Calculated properties

| Formula | Symmetry | Method | Plasma frequency ω_p [eV] | √⟨v_F²⟩ [×10⁵ m/s] | λ × ρ_0 [×10⁻¹⁶ Ω m²] | Plasma frequency along the direction where it is lowest [eV] | max. plasma freq. [eV] | ρλ product along the best axis [×10⁻¹⁶ Ω m²] |
|---|---|---|---|---|---|---|---|---|
| Pt12Sr2Ge7 | P-6, no. 174 | r²SCAN | 2.58 | 3.59 | 29.2 | 2.39 | 2.92 | 23.6 |
| ZnCuRh2 | Cm, no. 8 | r²SCAN | 4.10 | 3.10 | 10.2 | 3.63 | 4.73 | 8.28 |
| BiMgSc2 | P4/mmm, no. 123 | r²SCAN | 0.83 | 2.18 | 205 | 0.76 | 0.96 | 182 |
| CuBaSb3 | Cmcm, no. 63 | r²SCAN+rVV10 | 5.15 | 8.87 | 17.4 | 1.43 | 6.70 | 10.2 |
| In2PtPd5 | Pbam, no. 55 | r²SCAN | 4.57 | 4.17 | 11.6 | 4.47 | 4.69 | 11.3 |
| InNi2Ho4Ge4 | C2/m, no. 12 | r²SCAN | 2.54 | 4.11 | 33.1 | 2.15 | 2.93 | 26.0 |
| Zn6PtPd3 | P2_1/m, no. 11 | r²SCAN | 5.83 | 8.09 | 12.5 | 4.05 | 7.37 | 8.10 |
| Dy2Al | Pnma | r²SCAN | 2.44 | 2.86 | 24.6 | 2.12 | 2.77 | 20.2 |